First-principles data

PBEsol on r2SCAN+rVV10 geometries run on a free-standing (-111) film of 6 cation layers cut from monoclinic (P21/c) Hf0.5Zr0.5O2, Hf and Zr in alternate planes, with 2 H2O taken up on each face, doped with 1 La for Hf and 1 interstitial H per 44 Å² cell, dopants in the outermost cation layer at the face with the higher vacuum level before doping (remark: not checked against measurements) finished: dissolution energy of hexagonal La2O3 together with H2O (displaced host cations form monoclinic HfO2) = -0.632 eV per La
PBEsol on r2SCAN+rVV10 geometries run on unsupported (001) nanosheet comprising 6 cationic layers of antipolar Pbca-HfO2, indexed on a 10.0 × 5.2 × 5.0 Å cell, bare, doped with 1 La for Hf and 1 interstitial H per 52 Å² cell, dopants in the middle layers (remark: not checked against measurements; includes a rearrangement of a face) finished: dissolution energy of hexagonal La2O3 together with H2O (displaced host cations form monoclinic HfO2) = 0.346 eV per La, magnitude of the doping-induced change in the vacuum-level step = 0.89 eV
PBEsol on r2SCAN+rVV10 geometries run on free-standing (101) slab of tetragonal (P42/nmc) ZrO2 with 6 cation layers, indexed on a 3.6 × 3.6 × 5.2 Å cell, with 2 H2O taken up on each face, doped with 2 La for Zr and 1 O vacancy per 45 Å² cell, dopants in the second cation layer (remark: not checked against measurements; includes a lasting rearrangement of the host) finished: La solution energy with hexagonal La2O3 as reactant and monoclinic ZrO2 as product = -0.328 eV per La